{"compound": "AsSb4P", "space_group": "Cm", "method": "r2SCAN+D3(BJ)", "energy of mixing from AsP5 and AsSb5 in the Cm structure [meV/atom]": 20.05}
{"compound": "AsSb3P2", "space_group": "Cm", "method": "r2SCAN-L", "remark": "doubtful: it includes the strain energy of another functional's geometry", "energy of mixing from AsP5 and AsSb5 in the Cm structure [meV/atom]": 30.93}